DFT results

3C-silicon carbide, Nb replacing Si, in the q = +1 charge state
functional: PBEsol (partly with r2SCAN force constants) + T-matrix
remark: not checked against measurements; the defect's scattering is probably a little low; a weak resonance can come from the cell's size; from a small supercell, whose images affect the defect strongly
phonon-scattering resonance frequency f_res: 4.9 THz